DFT results

IrAg₂Cu₃ in P2/m, #10
functional: TM
D(E) averaged from about 0.2 eV below to about 0.2 eV above E_F: 0.583 states/eV per atom

Hf3ZrSn2 in P-4m2
functional: r2SCAN+SOC
D(E) averaged from about 0.2 eV below to about 0.2 eV above E_F: 0.661 states/eV per atom

Sc₆In₂O in Fm3̄m, #225
functional: rev-vdW-DF2
D(E) averaged from about 0.2 eV below to about 0.2 eV above E_F: 1.097 states/eV per atom

BaCd₂Ge₂ in I4/mmm, #139
functional: WC
D(E) averaged from about 0.2 eV below to about 0.2 eV above E_F: 0.393 states/eV per atom

ZrV₂Ru₃ in P4/mmm, #123
functional: DFT (PBEsol)
D(E) averaged from about 0.2 eV below to about 0.2 eV above E_F: 0.937 states/eV per atom
G_Hill: 77.64 GPa
isotropic Young's modulus in the Voigt–Reuss–Hill (VRH) scheme: 209.5 GPa
single-crystal elastic constant C11: 389.6 GPa
single-crystal elastic constant C12: 145.8 GPa
single-crystal elastic constant C13: 173.1 GPa

HfNiBi in F4̄3m, #216, -3% biaxial strain in the (110) plane
functional: hybrid DFT (HSE06)
D(E) averaged from about 0.2 eV below to about 0.2 eV above E_F: 0.416 states/eV per atom
Fermi velocity averaged over the Fermi surface: 6.446 10⁵ m/s
strain energy: 21.05 meV/atom
⟨σ_∥⟩ (tension positive): -6.198 GPa

SrCu₄Ag in F4̄3m, #216, on the lattice of SrPd4Ag
functional: hybrid DFT (HSE06)
D(E) averaged from about 0.2 eV below to about 0.2 eV above E_F: 0.426 states/eV per atom

LaSiGe in P6/mmm, #191
functional: mBEEF
D(E) averaged from about 0.2 eV below to about 0.2 eV above E_F: 0.685 states/eV per atom